First-principles data

D03-ordered AlFe3; r2SCAN meta-GGA; density of electronic states g(E) within roughly 0.2 eV on either side of the Fermi level 0.945 states/eV per atom; mean carrier speed at the Fermi energy 3.033 10⁵ m/s; spin polarisation in the vicinity of the Fermi level -64.87 %; maximum local spin moment 2.654 μB; vs measured: ordered moment = 1.46 μB (for Fe, Fe II site, average)
RuSn in P63/mmc; BEEF-vdW; density of electronic states g(E) within roughly 0.2 eV on either side of the Fermi level 0.844 states/eV per atom; mean carrier speed at the Fermi energy 4.453 10⁵ m/s
GaPdRuZr in I-4m2; HSE06 hybrid DFT; density of electronic states g(E) within roughly 0.2 eV on either side of the Fermi level 0.229 states/eV per atom; mean carrier speed at the Fermi energy 7.894 10⁵ m/s; shear modulus (VRH average) 70.64 GPa; Young's modulus (Voigt–Reuss–Hill average) 188.2 GPa; stiffness matrix element C11 241.0 GPa; stiffness matrix element C12 159.2 GPa
CuMg2 in P6_3/mmc, in the Mg2Pd lattice; HSE06 hybrid DFT; density of electronic states g(E) within roughly 0.2 eV on either side of the Fermi level 0.240 states/eV per atom
Cu4SrSb2 in R-3m; HSE12s; density of electronic states g(E) within roughly 0.2 eV on either side of the Fermi level 0.146 states/eV per atom
Sn4Cu in Ccce, +2% [010] uniaxial strain; HISS; density of electronic states g(E) within roughly 0.2 eV on either side of the Fermi level 0.365 states/eV per atom; uniaxial stress (tension positive) 1.732 GPa
Pb2Cr in P6_222; AM05 (remark: not the ground state); density of electronic states g(E) within roughly 0.2 eV on either side of the Fermi level 0.620 states/eV per atom; spin polarisation in the vicinity of the Fermi level 2.45 %; maximum local spin moment 3.845 μB
rock-salt GaTe, uniaxial [111] strain of -3%, laterally clamped; HISS+SOC; density of electronic states g(E) within roughly 0.2 eV on either side of the Fermi level 0.363 states/eV per atom; mean carrier speed at the Fermi energy 12.13 10⁵ m/s; strain energy 3.128 meV atom⁻¹; uniaxial stress (tension positive) -1.499 GPa
Al2At3 in I4_1/amd; HSE03 (remark: doubtful: the k-mesh, or the interpolation on it, may be too coarse); density of electronic states g(E) within roughly 0.2 eV on either side of the Fermi level 0.112 states/eV per atom
MgPtPd2 in P4/mmm, +2% biaxial strain in the (001) plane; DFT-LDA; density of electronic states g(E) within roughly 0.2 eV on either side of the Fermi level 0.957 states/eV per atom; mean carrier speed at the Fermi energy 3.747 10⁵ m/s; strain energy 4.458 meV atom⁻¹; average in-plane normal stress (+ tensile, − compressive) 2.389 GPa
Zn2LaBaGe2 in P-3m1; LAK; density of electronic states g(E) within roughly 0.2 eV on either side of the Fermi level 0.509 states/eV per atom
Mo4RuNb3 in P4/mmm; HSE06 hybrid DFT; density of electronic states g(E) within roughly 0.2 eV on either side of the Fermi level 0.664 states/eV per atom; shear modulus (VRH average) 78.72 GPa; Young's modulus (Voigt–Reuss–Hill average) 213.8 GPa; stiffness matrix element C11 382.6 GPa; stiffness matrix element C12 205.1 GPa; stiffness matrix element C13 167.6 GPa
Cr3Si-type Nb3Si; MS2; density of electronic states g(E) within roughly 0.2 eV on either side of the Fermi level 1.339 states/eV per atom
NbAuB in P-62m; MS1; density of electronic states g(E) within roughly 0.2 eV on either side of the Fermi level 0.693 states/eV per atom
Bi2Rb in Fd-3m; GGA-PBEsol (remark: doubtful); density of electronic states g(E) within roughly 0.2 eV on either side of the Fermi level 0.678 states/eV per atom
CaZr2Co2 in I4/mmm; r²SCAN-L; density of electronic states g(E) within roughly 0.2 eV on either side of the Fermi level 0.817 states/eV per atom
InHf2C MAX phase, at 4 GPa; TPSS; density of electronic states g(E) within roughly 0.2 eV on either side of the Fermi level 0.243 states/eV per atom
In2Cu4TiMg in P4/mmm; r2SCAN meta-GGA; density of electronic states g(E) within roughly 0.2 eV on either side of the Fermi level 0.320 states/eV per atom
SnPt2AgSr in I-4m2, in the SrMgPt2Sn lattice; SCAN; density of electronic states g(E) within roughly 0.2 eV on either side of the Fermi level 0.458 states/eV per atom
Ru7Mo in P-6m2; DFT-LDA; density of electronic states g(E) within roughly 0.2 eV on either side of the Fermi level 0.878 states/eV per atom
Cu6InSn in Fm-3m; GAM; density of electronic states g(E) within roughly 0.2 eV on either side of the Fermi level 0.292 states/eV per atom
InZn3 in P6_3/mmc; HSE06 hybrid DFT; density of electronic states g(E) within roughly 0.2 eV on either side of the Fermi level 0.260 states/eV per atom
Al6TaCu in P4/mmm; vdW-DF-cx; density of electronic states g(E) within roughly 0.2 eV on either side of the Fermi level 0.518 states/eV per atom
RhNiBaP2 in I-4m2; HSE06 hybrid DFT; density of electronic states g(E) within roughly 0.2 eV on either side of the Fermi level 0.587 states/eV per atom
Pd5LaP in P4/mmm; r²SCAN+SOC; density of electronic states g(E) within roughly 0.2 eV on either side of the Fermi level 0.410 states/eV per atom
CuAg7 in Fm-3m, in the Pt7Cu lattice; HSE06 hybrid DFT; density of electronic states g(E) within roughly 0.2 eV on either side of the Fermi level 0.229 states/eV per atom
LiO8 in C2, -1.6% biaxial strain in the (001) plane; HSE06 hybrid DFT (remark: doubtful: the k-mesh, or the interpolation on it, may be too coarse); density of electronic states g(E) within roughly 0.2 eV on either side of the Fermi level 0.189 states/eV per atom
IrLiIn2 in Fm-3m; WC; density of electronic states g(E) within roughly 0.2 eV on either side of the Fermi level 0.370 states/eV per atom; mean carrier speed at the Fermi energy 8.838 10⁵ m/s
AlInO3 in Pm-3m; r2SCAN meta-GGA; density of electronic states g(E) within roughly 0.2 eV on either side of the Fermi level 0.225 states/eV per atom
PdNb2 in I4/mcm, biaxial ε_∥ = -0.8%, (001) plane; optB86b-vdW; density of electronic states g(E) within roughly 0.2 eV on either side of the Fermi level 1.119 states/eV per atom; strain energy 2.676 meV atom⁻¹; average in-plane normal stress (+ tensile, − compressive) -2.971 GPa
Hf5Ga2C3 in R-3m, at 4 GPa; HSE06 hybrid DFT; density of electronic states g(E) within roughly 0.2 eV on either side of the Fermi level 0.210 states/eV per atom
Ni2ReTi3 in P4/mmm, +1.5% [100] uniaxial strain; r2SCAN meta-GGA; density of electronic states g(E) within roughly 0.2 eV on either side of the Fermi level 1.037 states/eV per atom; strain energy 1.664 meV atom⁻¹; uniaxial stress (tension positive) 2.614 GPa